Computed values

MnFe2GaO6 [P-1] was studied in r2SCAN+U, where its D_calc equals 5.48 g/cm^3 and its energy above the lowest-energy combination of other phases equals 37 meV per atom.